Calculated properties

Crystal	Symmetry	Functional	Field gradient Vzz (Ag) [×10²¹ V/m²]	Field gradient's asymmetry (Ag)	Field gradient Vzz (Y) [×10²¹ V/m²]	Field gradient's asymmetry (Y)	Field gradient Vzz (Mg) [×10²¹ V/m²]	Field gradient's asymmetry (Mg)
tetragonal YAgMgF6	P42nm	DFT (r2SCAN)	-4.50	0.47	3.20	0.32	0.38	0.71